PBE run on Tl3SbO3 (R3m) (remark: doubtful: the cell is unstable against strain in DFT) finished: c11 = 8.62 GPa, c12 = 19.58 GPa, c13 = 7.03 GPa, c33 = 27.26 GPa, c44 = -6.41 GPa
PET-OMat-S (machine-learned potential) run on GaAu3Ag3Sb (R3m) finished: c11 = 92.32 GPa, c12 = 106.1 GPa, c13 = 67.84 GPa, c33 = 81.81 GPa, c44 = -15.22 GPa
MACE-MPA-0 (machine-learned potential) run on ZrSi3C4 (P3m1) finished: c11 = 300.9 GPa, c12 = 116.5 GPa, c13 = 112.9 GPa, c33 = 393.8 GPa, c44 = -11.99 GPa
PBE run on fcc Ta (remark: doubtful: the cell is unstable against strain in DFT) finished: c11 = 116.8 GPa, c12 = 229.7 GPa, c44 = 61.19 GPa
SevenNet-0 (machine-learned potential) run on WNbAgO6 (R3) finished: c11 = 145.2 GPa, c12 = 84.25 GPa, c13 = 75.29 GPa, c33 = 173.0 GPa, c44 = -9.65 GPa
SevenNet-l3i5 (machine-learned potential) run on Ru5Rh3 (Im-3m) finished: c11 = 214.7 GPa, c12 = 255.4 GPa, c44 = 145.7 GPa
MACE-MPA-0 (machine-learned potential) run on HfMgO3 (R3m) finished: c11 = 203.4 GPa, c12 = 118.1 GPa, c13 = 64.80 GPa, c33 = 174.8 GPa, c44 = -30.65 GPa
MACE-MPA-0 (machine-learned potential) run on PbMgIn2 (P63/mmc) finished: c11 = 33.68 GPa, c12 = 34.58 GPa, c13 = 25.79 GPa, c33 = 49.89 GPa, c44 = 0.57 GPa
BLYP run on B2 RuTa (Pm-3m) (remark: doubtful: the cell is unstable against strain in DFT) finished: c11 = 121.1 GPa, c12 = 296.0 GPa, c44 = 62.94 GPa
r²SCAN run on cubic perovskite TiBaO3, pressure: 4 GPa (remark: doubtful) finished: c11 = 346.4 GPa [measured: TiBaO3 (cubic, Pm-3m) at ambient pressure: C11 214 GPa]
PBE run on B2 RuNb (remark: doubtful: the cell is unstable against strain in DFT) finished: c11 = 138.1 GPa, c12 = 281.7 GPa, c44 = 70.51 GPa
PET-MAD-S 1.6 (machine-learned potential) run on TiC (P63mc) (remark: doubtful: the cell is unstable against strain in DFT) finished: c11 = 230.2 GPa, c12 = 244.5 GPa, c13 = 53.82 GPa, c33 = 266.6 GPa, c44 = 86.85 GPa
SevenNet-l3i5 (machine-learned potential) run on InCuPd (P3m1) finished: c11 = 150.1 GPa, c12 = 108.1 GPa, c13 = 96.10 GPa, c33 = 154.4 GPa, c44 = -0.66 GPa
SevenNet-l3i5 (machine-learned potential) run on PbRuFe2 (Fm-3m) finished: c11 = 129.8 GPa, c12 = 130.9 GPa, c44 = -61.48 GPa
vdW-DF-cx run on CuLi2As (Fm-3m) (remark: doubtful: the cell is unstable against strain in DFT) finished: c11 = 37.79 GPa, c12 = 61.22 GPa, c44 = 61.60 GPa
CHGNet 0.3.0 (machine-learned potential) run on SnGa2NiO6 (P-6m2) finished: c11 = -412.4 GPa, c12 = 821.4 GPa, c13 = 105.2 GPa, c33 = 160.7 GPa, c44 = 24.73 GPa